Calculated properties

| crystal | system | theory | N↑ − N↓ summed over all C atoms [electrons] | N↑ − N↓ summed over all Ge atoms [electrons] | N↑ − N↓ summed over all Si atoms [electrons] |
|---|---|---|---|---|---|
| 4H-SiC | Ge substitutional on Si next to a C vacancy, 4H, charge state +1, S = 1/2, hexagonal Si and quasi-cubic C sites, approximately Cs symmetry | PBEsol on HSE06 geometries | 0.32 | 0.14 | 0.54 |